Compound	Space group	System	Method	Remark	Result
cubic Pd3Cu	Pm-3m, #221	Cd_{Cu} center, 1 out of 8	r2SCAN meta-GGA	-	DOS near EF (about ±0.4 eV) 0.865 states/eV per atom
tetragonal AgGaSn2	P4/mmm, #123	-	TM	-	DOS near EF (about ±0.4 eV) 0.398 states/eV per atom
tetragonal GeSiC	I-4m2, #119	(100) slab, 6.6 Å thick	HSE06 hybrid DFT	doubtful: it includes the strain energy of another functional's geometry	γ_surf 1.47 J/m^2
Lu2ScAlO6	C2/m	neutral Lu vacancy, 40-atom cell	HSE06 hybrid DFT	-	theoretical largest eigenvalue gap in the neighborhood of the Fermi level 4.096 eV; theoretical gap between the highest occupied and lowest unoccupied levels 0.246 eV; net magnetic moment of the simulation cell (spin only) 3 μ_B; largest atomic spin magnetic moment 0.796 μ_B
NbW4S5Se5	-	sheet	r2SCAN meta-GGA	doubtful	E_vac − EF 5.68 eV
CuGa2AsTe2	-	(100)-oriented film, approximately 10 Å thick, indexed in the ordered unit cell, with Bi on the outermost As sites	HSE06 hybrid DFT	doubtful	theoretical energy gap 0.36 eV
trigonal CaScCu2Ge2	P-3m1, #164	-	SevenNet-0 (machine-learned potential)	-	bulk modulus B 75 GPa
tetragonal Pt4Ag5	I4/mmm, #139	-	PET-OMAD-S (machine-learned potential)	-	atomic volume 15.8 A^3/atom